r2SCAN+rVV10 with HSE06 band edges predicts that Cd(0001) bonded to Sc2Si2O7(111) has a Schottky barrier Φ_n of 1.78 eV. r2SCAN meta-GGA predicts that La8Ge5S in I-4, No. 82 (remark: the crystal is unstable) has a −ΔE for reaction with Mg(s) of 1.01 eV per Mg atom. r2SCAN+rVV10 gives RuAl(100) deposited on K2PtCl6(100) a smallest cross-interface atomic separation of 2.32 Å and a dipole potential step across the interface of 0.542 eV. r2SCAN+rVV10 gives Lu(0001) deposited on Sr(0001) an interfacial work of separation of 1.41 J m⁻², a smallest cross-interface atomic separation of 3.43 Å and a work function of Lu minus that of Sr of 0.647 eV. r2SCAN+rVV10 predicts that Al(111) deposited on PdGe(011) has an interfacial work of separation of 1.80 J m⁻², a smallest cross-interface atomic separation of 2.45 Å and a work function of Al minus that of PdGe of -0.564 eV. HSE06 with spin–orbit coupling predicts that In0.875Al0.125As/InP on InP(001) has a conduction band step from In0.875Al0.125As to InP of 0.295 eV, a valence band step from InP to In0.875Al0.125As of 0.490 eV, a calculated E_g(In0.875Al0.125As) of 0.600 eV and a calculated E_g(InP) of 1.38 eV. r2SCAN+rVV10 predicts that LiCoO2(10-14) deposited on AlInP2(100) [zincblende (110)], lattice match 3 has an interfacial work of separation of 1.74 J m⁻², a smallest cross-interface atomic separation of 1.81 Å and a dipole potential step across the interface of -0.737 eV. r2SCAN+rVV10 predicts that R-3 Ba2BiSbO6(11-20) on F-43m BAs(110) has an interfacial work of separation of 2.13 J m⁻², a smallest cross-interface atomic separation of 1.38 Å and a dipole potential step across the interface of -0.914 eV. r2SCAN+rVV10 with HSE06 band edges gives the 2D heterostructure PdSe2/PtS2 (remark: this method failed a lab check: barrier for holes) a valence band step from PdSe2 to PtS2 of -0.820 eV. HSE06 with spin–orbit coupling predicts that an InxGa1−xSb (x = 0.25)/InP1−xSbx (x = 0.6875) heterostructure, coherently strained to (001)-oriented In0.75Al0.25Sb (remark: a layer has next to no gap) has a valence band step from InP0.3125Sb0.6875 to In0.25Ga0.75Sb of 0.216 eV, a calculated E_g(In0.25Ga0.75Sb) of -0.139 eV and a calculated E_g(InP0.3125Sb0.6875) of 0.00325 eV. r2SCAN+rVV10 with HSE06 band edges gives tetragonal ZrO2(001)/Pb2ZrTiO6(110) [perovskite (100)] a valence band step from Pb2ZrTiO6 to ZrO2 of -1.54 eV. r2SCAN+rVV10 with HSE06 band edges predicts that RbSmO2(0001)/LiAlSi(100) (remark: 4f levels left out) has a valence band step from LiAlSi to RbSmO2 of -0.341 eV and a conduction band step from LiAlSi to RbSmO2 of 4.08 eV.